DFT results

AM05 predicts that CrPt3 (I4/mmm) (spins up-down-up-down) has a calculated band gap of 0.00 eV.

r²SCAN+rVV10 gives CdTeMoO6 (P-42_1m) (+1% uniaxial strain parallel to [110]) a calculated band gap of 3.43 eV. In experiments on unstrained CdTeMoO6 (tetragonal, P-421m), the band gap is 3.59 eV.

evGW0@r²SCAN gives La2STeH2 (P-3m1) (+1% uniaxial strain parallel to [1-100]) a calculated band gap of 3.19 eV.

WC predicts that Sn3SeTe2 (I4/mmm) (+0.5% uniaxial strain along [001]) has a calculated band gap of 0.00 eV.

OFR2 predicts that TaCoSn (P-62m) has a calculated band gap of 0.00 eV.

GW (G0W0 from r²SCAN) gives CoRh3As4S4 (R3) a calculated band gap of 1.74 eV.

PBEsol+SOC gives ScTiAg4 (P4/mmm) a calculated band gap of 0.00 eV.

PBE0 gives MgHgZn2Te4 (R3m) a calculated band gap of 1.95 eV.

SCAN+rVV10 gives B3AlP3As (Pmm2) a calculated band gap of 0.20 eV.

r2SCAN gives Sc3Ni2Cu (P-3m1) (-2.4% biaxial strain in the (0001) plane) a calculated band gap of 0.00 eV.

LDA gives dimorphite (As4S3) (Pnma) (remark: doubtful: the cell may not be fully relaxed) a calculated band gap of 1.93 eV.

HSE06+D3(BJ) predicts that C4H10F4GeS2 (P2_1/c) (external pressure of 3 GPa) has a calculated band gap of 6.06 eV.

HSE06 predicts that PtCu2Al (P4/mmm) has a calculated band gap of 0.00 eV.

r²SCAN+D3(BJ) gives InAlSe3 (Cmc2_1) (biaxially strained by +3% in the (010) plane) a calculated band gap of 1.21 eV.

DD-PBE0 gives Sc2BiSbSe6 (Cm) (strained +1.5% in shear between [001] and [010]) (remark: doubtful: the k-points may have missed a band edge, or a crossing of bands) a calculated band gap of 1.37 eV.

HSE06 predicts that Mo2P (I4/mcm) (on the lattice of Mo2B) has a calculated band gap of 0.00 eV.

HSE06 gives Mo6IrRh (Pm-3) a calculated band gap of 0.00 eV.

HSE06 gives Sm4SbSe3 (I4/mmm) (biaxially strained by -3% in the (001) plane) a calculated band gap of 0.00 eV.

HISS predicts that ScRhSnAl4 (P4/mmm) has a calculated band gap of 0.00 eV.

rMS-RPBEl predicts that copper(II) tantalate (Cmmm) has a calculated band gap of 0.25 eV. Measurements on CuTa2O6 (phase not stated) find a band gap of 2.4 eV (approximate).

PBEsol+DMFT gives NbCoSe2 (P-4m2) a calculated band gap of 0.00 eV.

PBEsol+DMFT gives NaLiNb2Te4 (P-3m1) (on the lattice of NaLiNb2Se4) a calculated band gap of 0.65 eV.

HSE06+D3(BJ) gives Hf3SSeTe4 (P3m1) (external pressure of 4 GPa) a calculated band gap of 0.00 eV.

LDA gives AgCu2 (Cmcm) a calculated band gap of 0.00 eV.

HSE06 gives VCo (P4/nmm) (remark: doubtful) a calculated band gap of 0.00 eV.

HSE06 gives ScAg5As (P4/mmm) (biaxially strained by +2% in the (001) plane) a calculated band gap of 0.00 eV.

r²SCAN+rVV10 gives PbWS2Se2 (P-3m1) (using the SnWS2Se2 cell parameters) a calculated band gap of 0.00 eV.

PBEsol gives K2PdH6 (Fm-3m) a calculated band gap of 3.31 eV.

PBEsol predicts that B4N2PSb (Cm) has a calculated band gap of 0.00 eV.

HSE12s predicts that magnesium zirconium trioxide (R-3c) has a calculated band gap of 6.12 eV.

r2SCAN predicts that Au3Ag6Sn2Bi (P3m1) (using the Ni3Ag6Sn2Bi cell parameters) has a calculated band gap of 0.00 eV.

r2SCAN predicts that SrCa3Ru2Ga2 (Cm) has a calculated band gap of 0.00 eV.